Calculated properties

compound, space group, case, method, calculated smallest direct gap [eV]
monoclinic K₂AgIn₃Se₆, "C2/c, no. 15", geometry from r2SCAN plus rVV10 nonlocal correlation, "G0W0 from r2SCAN, plus r2SCAN's shift by spin-orbit coupling", 2.44